Calculated properties

Calculations on the reaction Al(CH3)3* → Al(CH3)2* + CH3* on Al-terminated θ-CuAl2(001) precovered with 1.6 acac per nm² (1.83 nm² cell, acac: acetylacetonate) with rev-vdW-DF2 (remark: this method missed its lab check on clean surfaces' barriers; the surface itself rearranges) yield an activation barrier from the adsorbed reactant of 0.35 eV.
Calculations on silicon atoms randomly occupying palladium lattice sites in Pd2Si [No. 189] (5.8 defects per 100 lattice sites, i.e. 9% of the Pd sublattice) with r2SCAN on PBEsol geometries (remark: many defects may have changed form on relaxing; a cell changed shape, which a film might not allow) yield a density of states at the Fermi level of 0.24 states/(eV atom).
Calculations on a H_i center in Mo3Si [No. 223] (another low-energy site, H coordinated by 3 Mo and 1 Si, 1.75 Å from the closest ideal Si lattice site) with r2SCAN yield a Bader charge of H of -0.53 e and a Bader volume of H of 3.5 Å³.
Calculations on monoclinic (P21/c) ZrO2 with Zn on 3.12% of the cation sites and compensating vacancies on 1.56% of the O sites (clamped to the polar phase's (111) plane at +2% biaxial strain, in its own lowest orientation, one quasi-random Zr31ZnO63 cell) with r2SCAN (remark: not checked against measurements) yield a shortest edge of the pseudocubic cell of 4.993 Å, a middle edge of the pseudocubic cell of 5.151 Å and a longest edge of the pseudocubic cell of 5.348 Å.
Calculations on ZrCp(NMe2)3 adsorbed on a free monolayer of MoS2 (undissociated, 0.72 molecules/nm²) with RPBE-D3//r2SCAN+rVV10 (remark: not checked against measurements) yield an adsorption energy (negative if bound) of -0.85 eV.
With optB88-vdW//rev-vdW-DF2, we obtain for the reaction Rh(acac)(cod)* + O* → Rh(acac)* + cyclo[CH(O)CH2CH2CHCHCH2CH2CH]* on Rh(111) (acac: acetylacetonate, cod: 1,5-cyclooctadiene) (remark: this method puts whole depositions too far uphill) a reaction energy (each species adsorbed separately) of 1.36 eV.
Calculations on TiN [No. 225] (under uniaxial compression along [111], all other stress components relaxed) with r2SCAN yield a volume change (at 21% compressive strain) of -7.5 % and a volume change (at 22% compressive strain) of -7.5 %.
Calculations on the reaction O-H* + RuCpEt(CO)2 → O-Ru(C5H5)(CO)2* + C2H6 (RuCpEt(CO)2 = dicarbonyl(cyclopentadienyl)(ethyl)ruthenium) at a full inhibitor layer of bis(dimethylamino)dimethylsilane (bound by SiMe2(NMe2)2 + H* → SiC4H12N* + C2H7N; 0.7 per nm²) on methylated a-SiO2 (SiOCH model) with 2.8 Si-CH3 and 1.4 OH per nm² (supercell area 1.45 nm², p_gas = 10 Pa) with transition-state theory on rev-vdW-DF2//r2SCAN+rVV10 (remark: not checked against measurements; an unconfirmed saddle; one patch of a glass that a learned potential made; the separated products may be too high; the slab may have a lower form; with estimated vibrations) yield a log10 of the net rate per site in s⁻¹, ignoring competing reactions (150 °C) of -20.8, a log10 of the net rate per site in s⁻¹, ignoring competing reactions (250 °C) of -17.1 and a log10 of the net rate per site in s⁻¹, ignoring competing reactions (350 °C) of -14.5.
With r2SCAN+rVV10//rev-vdW-DF2, we obtain for the reaction SiIN(C(CH3)(NCH3))(CH3)* → SiN(C(CH3)(NCH3))(CH3)* + I* on Si-terminated CoSi2(111) (remark: not checked against measurements) a reaction energy (each species adsorbed separately) of -0.62 eV.
Calculations on Br on O's site in monoclinic HfO2 [P21/c] (in its lowest form at each charge) with HSE06 (remark: the supercell may bias an open shell's anisotropy; not checked against measurements) yield a change in formation energy at a hydrostatic volume change of -1.5% (charge 0) of 162 meV, a change in formation energy at a hydrostatic volume change of +1.5% (charge 0) of -190 meV, a change in formation energy at -2% biaxial strain in the (001) plane (charge 0) of 651 meV, a change in formation energy at +2% biaxial strain in the (001) plane (charge 0) of -606 meV, a change in formation energy at -1% strain under uniaxial stress along [100] (charge 0) of 48 meV and a change in formation energy at +1% strain under uniaxial stress along [100] (charge 0) of -57 meV.
With transition-state theory on rev-vdW-DF2//r2SCAN+rVV10, we obtain for iodoethane adsorbed on bare W(110) (1.13 nm² cell, gas at 10 Pa) (remark: this method missed its lab check on desorption) a log10 of the equilibrium fractional coverage by the intact molecule, ignoring reactions (250 °C) of -0.3.
With r2SCAN+rVV10//rev-vdW-DF2, we obtain for the reaction PhEt* + O* → cyclo[C(CH2CH2)CHCHCHCHCH]* + OH* on Ru(10-15) (PhEt: ethylbenzene) (remark: the same calculation in rev-vdW-DF2 missed its lab check) an activation barrier from the separately adsorbed reactants of 1.59 eV.
Calculations on monoclinic (P21/c) ZrO2 with La on 6.25% of the cation sites, Ti on 3.12% of the cation sites and compensating vacancies on 1.56% of the O sites (stress-free, one quasi-random Zr29La2TiO63 cell) with LDA (remark: not checked against measurements) yield an energy relative to the polar Pca21 phase of -17.3 meV per formula unit.
With LAK on r2SCAN geometries, we obtain for an O atom (neighbours In at 2.19 Å (which has 4 O), In at 2.20 Å (5 O), In at 2.22 Å (5 O), In at 2.30 Å (6 O); 2.65 Å from the defect) at an O vacancy holding one H (charge +1; as H on metal; the missing O was bonded to 2 In and 1 Zn; nearest metals Zn at 1.8 Å, In at 2.1 Å, In at 2.1 Å, Ga at 3.3 Å and Zn at 3.5 Å) in a-InGaZnO4 obtained at a quenching rate of 3 K ps⁻¹ (remark: such values missed their lab check; a learned potential made the glass) a quadrupole coupling C_Q of ¹⁷O of 3.04 MHz and a field-gradient asymmetry η of 0.38.
Calculations on the ligand transfer Cl* + CF3COOH → CF3COO* + HCl, which hands CF3COO to a top Ni atom (originally bonded to 5 Cl) on NiCl2(10-14) (1.44 nm² cell) with ωB97M-V//r2SCAN+rVV10 (remark: r2SCAN+rVV10 missed its lab check on barriers; a lower path may exist) yield an activation barrier (from the adsorbed state) of 0.97 eV, a transition-state energy (relative to the separated reactants) of 0.04 eV, a reverse barrier (from the adsorbed products) of 0.10 eV and an overall barrier (largest rise from any state to a later one, desorption included) of 1.43 eV.
With PBE0-D3(BJ)//ωB97X-D3(BJ), we obtain for gaseous MoO2EtCl (name: chloro(ethyl)dioxomolybdenum) (remark: not checked against measurements) a vertical ionization energy of 10.51 eV, an adiabatic ionization energy of 9.80 eV, a vertical electron affinity of 1.47 eV, an adiabatic electron affinity of 2.10 eV and an anion vertical detachment energy of 2.58 eV.